Computed values

LDA gives TlInAsCl (space group Fmmm) a formation energy from the elements of -0.40 eV/atom.
vdW-DF-C09 gives Pb2TeSe (space group Pmc21) a maximum phonon frequency at Γ (simulation cell) of 129.2 cm-1.